crystal, space group, case, theory, remark, work function [eV], measured
Ti3CN2, Immm, "(010) surface, 8.5 Å film", LDA, -, 3.54, -
Ta3CN2, "Amm2, #38", "(010) surface plane, d_slab = 4.5 Å", r2SCAN, -, 4.60, -
RhPt2, -, "(0001) film, film thickness ~14 Å, {111}-oriented with respect to the parent cubic axes, Au in place of the outermost Pt", LDA, -, 5.41, -
PtPdZrHfSi2, "Pmc21, #26", "(010) surface plane, d_slab = 7.5 Å", PBEsol, -, 3.83, -
CoAgAl, P3m1, "(11-20) surface, 7.0 Å film", PBEsol, -, 4.12, -
NiPdSi2, "Pmm2, #25", "(110) surface plane, d_slab = 9.1 Å", PBEsol, -, 4.81, -
MoTiN2, "P-3m1, #164", "(10-10) surface plane, d_slab = 9.8 Å", PBE, -, 4.16, -
Co, Fm-3m, "(111) surface, 8.0 Å film", WC, -, 3.97, "Co (fcc, Fm-3m): work function = 5 eV"
CoYC2, "Amm2, #38", "(010) surface plane, d_slab = 11.3 Å", revPBE, -, 3.99, -
CoFe4, "R-3m, #166", "(10-11) surface plane, d_slab = 8.3 Å", PBE, doubtful, 4.31, -
FeSi-type RuSi, -, "(001) surface plane, d_slab = 7.1 Å", PBE0, -, 4.84, -
Pd2Rh, "P-3m1, #164", "(0001) surface plane, d_slab = 13.5 Å", PBE, -, 5.08, -
Ga3As2Sb, Imm2, "(010) surface, 6.2 Å film", BLYP+D3(BJ), -, 4.20, -
ReW, -, "(010) film, film thickness ~9 Å, {110}-oriented with respect to the parent cubic axes, Mn in place of the outermost Re", PBE, -, 4.66, -
TiHfSi4, "F222, #22", "(110) surface plane, d_slab = 4.2 Å", PBE, -, 3.36, -
NbTaP2, "Pc, #7", "(010) surface plane, d_slab = 4.7 Å", HSEsol, -, 4.71, -